First-principles data

When orthorhombic Ca<sub>2</sub>Co<sub>2</sub>BC (No. 74) is calculated with OFR2 (remark: doubtful: it includes the strain energy of another functional's geometry), the formation energy referenced to the P4/nmm phases of CaCoC and CaCoB is 4.789 meV per atom.